Within LAK on r2SCAN geometries, a Ga atom (neighbours O at 1.84, 1.85 and 1.99 Å; H at 1.56 Å; nearest metal Ga at 2.99 Å; 1.56 Å from the defect) at an O vacancy holding two H (charge 0; as two H on metals; the missing O was bonded to 2 Ga and 1 Zn; nearest metals Ga at 1.8 Å, Ga at 2.4 Å, Zn at 2.6 Å, Ga at 3.0 Å and Ga at 3.6 Å) in amorphous oxide with a metal composition of In:Ga:Zn = 1:4:1 (remark: such values missed their lab check; a learned potential made the glass; includes a lasting rearrangement of the glass) is found to have a C_Q(⁷¹Ga) of 26.9 MHz and an EFG tensor asymmetry of 0.75.
Within LAK on r2SCAN geometries, a Ga atom (bonded to 5 O; 3.00 Å from the defect) at interstitial H (charge -1; as H on metal; nearest metals Ga at 1.8 Å, In at 2.0 Å, In at 2.1 Å, Ga at 3.0 Å and Ga at 3.6 Å) in amorphous In-Ga oxide (In:Ga = 1:2) (remark: such values missed their lab check; a learned potential made the glass; usually not the lowest form at this charge) is found to have a C_Q(⁷¹Ga) of -10.0 MHz.